Simulation summary

formula  case  theory  remark  result
gas-phase protolysis NbH3Cp2 + HCOOH → NbH3(HCOO)Cp + CpH  -  ωB97M-V//ωB97X-D3(BJ)  this method missed its lab check on transition metals' reaction enthalpies  molar reaction enthalpy ΔrH at T = 298 K 93.1 kJ/mol; Gibbs free energy of the products relative to the reactants at 100 °C and 1 bar 80.6 kJ/mol; Gibbs free energy of the products relative to the reactants at 200 °C and 1 bar 77.5 kJ/mol; Gibbs free energy of the products relative to the reactants at 300 °C and 1 bar 74.3 kJ/mol; Gibbs free energy of the products relative to the reactants at 400 °C and 1 bar 71.2 kJ/mol
gas-phase ligand exchange TaH3Cp2 + SiH3N(CH3)2 → TaH2(N(CH3)2)Cp2 + SiH4  -  PBE0-D3(BJ)//ωB97X-D3(BJ)  not checked against measurements  molar reaction enthalpy ΔrH at T = 298 K 64.9 kJ/mol
gas-phase reaction BCl3 + (CH3)3CNH2 → BCl2NHC(CH3)3 + HCl  -  CCSD(T)//ωB97X-D3(BJ)  -  molar reaction enthalpy ΔrH at T = 298 K -58.1 kJ/mol
gas-phase protolysis of the molybdenum complex Mo(N(CH3)2)4 by HCOOH to give Mo(N(CH3)2)3(HCOO) + HN(CH3)2  -  r²SCAN-D4//ωB97X-D3(BJ)  the same calculation in ωB97M-V missed its lab check on transition metals' reaction enthalpies  molar reaction enthalpy ΔrH at T = 298 K -53.7 kJ/mol
gas-phase reaction between RhCl(CO)2 and GeH2 yielding the insertion product Rh(GeH2Cl)(CO)2  -  PW6B95-D3(BJ)//ωB97X-D3(BJ)  the same calculation in ωB97M-V missed its lab check on transition metals' reaction enthalpies; the bond is only partly broken in the product  molar reaction enthalpy ΔrH at T = 298 K -246.7 kJ/mol
gas-phase reaction MoO2(acac)2 + cyclo[NHSiH2NHSiH2] → MoO2(NHSiH2NHSiH2OC(CH3)(CHC(O)(CH3)))(acac)  second reactant: a molecular model of a silazane ring of two Si; surface modeled: silicon nitride; acac: acetylacetonate  PW6B95-D3(BJ)//ωB97X-D3(BJ)  not checked against measurements; a structure keeps a stray imaginary mode  molar reaction enthalpy ΔrH at T = 298 K -76.5 kJ/mol
gas-phase reaction NbF5 + HBr → NbBrF4 + HF  -  PBE0-D3(BJ)//ωB97X-D3(BJ)  the same calculation in ωB97M-V missed its lab check on transition metals' reaction enthalpies  molar reaction enthalpy ΔrH at T = 298 K 25.5 kJ/mol
gas-phase reaction Ta(CH3)3Cl2 + CH3CH2OH → Ta(CH3CH2O)(CH3)3Cl + HCl  -  PBE0-D3(BJ)//ωB97X-D3(BJ)  the same calculation in ωB97M-V missed its lab check on transition metals' reaction enthalpies  molar reaction enthalpy ΔrH at T = 298 K -12.9 kJ/mol